r2SCAN+rVV10 gives the band of the antisymmetric Si-H stretch of SiH3 bonded to Ge (one mode per cell) at the reacting site after the step SiH4(g) → SiH3* + H* (at two bonded surface atoms (bare Ge and bare Ge)) on otherwise H-terminated Si(110) (A_cell = 1.3 nm²) (remark: the product may have lower forms) a mean bond distance of the stretching bonds of 1.481 Å and a Cartesian force constant of the bonded pair projected onto the bond axis of 17.0 eV/Å².
r2SCAN+rVV10 predicts that the band of the antisymmetric Si-Cl stretch of Cl bonded to Si (mixed with the skeletal bend at Si bonded to C, two Cl and O; one mode per cell) at the reacting site after the step O-H* + Si(nPr)Cl3 → O-Si(nPr)Cl2* + HCl on amorphous SiO₂ surface model (OH coverage = 4.1 nm⁻²) (A_cell = 1.5 nm²) (remark: one small patch, and a learned potential made the glass; the product may have lower forms) has a mean bond distance of the stretching bonds of 2.055 Å, a Cartesian force constant of the bonded pair projected onto the bond axis of 13.7 eV/Å² and a participation of the named motion in the band of 76 %.